DFT results

With r2SCAN, we obtain for La3AlPo6 (Cmc21) (temperature: 900, carriers: holes, doping: 19) a longitudinal elastic modulus (AMSET input) of 54 GPa. Calculations on the (001) facet of KMg₂BiSe (P2₁/c) with r2SCAN+rVV10 yield a surface formation energy of 0.5 J/m2.